DFT results

According to PBEsol, the Va_Ir^0 defect (next to 10 Ir and 2 Mo) in MoIr7 (Fm-3m) (32-atom host supercell, Ir-rich regime) (remark: doubtful) has an E_f of 2.6 eV.

According to SG4, a (11-20) slab of MgCd2STe2 (P3m1) (slab thickness = 4.4 Å) has a valence band maximum below the vacuum level of 5.7 eV.

According to OFR2, the Cu_i^0 defect in CsCuZnSe2 (Cmme) (30-atom supercell) has a theoretical largest spacing between adjacent energy levels near the Fermi level of 1.504 eV and a theoretical E_gap (HOMO-LUMO) of 0.000 eV.

At the BEEF-vdW level, the Br_B defect in AlB2-type MgB2 (P6/mmm) (1 of 48 replaced) shows a DOS near E_F (about ±0.4 eV) of 0.199 states/eV per atom.